First-principles data

| Crystal | Space group | System | Functional | Result |
|---|---|---|---|---|
| LiMg2Pt | Fm-3m | +1% biaxial strain in the (111) plane | PBE | N(E) within ~0.2 eV of E_F 0.369 states/eV per atom; average electron speed at the Fermi level 8.156 10⁵ m/s; E(ε) − E(0) 1.623 meV atom⁻¹; mean in-plane stress (negative in compression) 1.604 GPa |
| rock-salt tin(II) telluride | - | +2% biaxial strain in the (001) plane, other dimensions held | PBEsol | E(ε) − E(0) 10.03 meV atom⁻¹; mean in-plane stress (negative in compression) 2.454 GPa |